crystal & space group & system & theory & volume [Å³ per atom] \\
\hline
Hf4Sn2SiGeO16 & P-4m2 & -0.8% uniaxial strain along [110] & r2SCAN meta-GGA & 12.0 \\